crystal, system, functional, remark, "core-level O 1s binding-energy shift (relative to O bonded to Mo in gaseous MoO2Cl2, after adding the adsorbate-free surface's work function) [eV]"
bare Rh(111), "O atom (in ClMoO2; bonded to Mo, and to Rh of the surface; one of 2 alike) of the adsorbed product of the step MoO2Cl2 → MoO2Cl* + Cl*, coverage 1.01 per nm²", PBEsol ΔSCF on r2SCAN+rVV10 geometries, not checked against measurements; the product may have lower forms, -3.06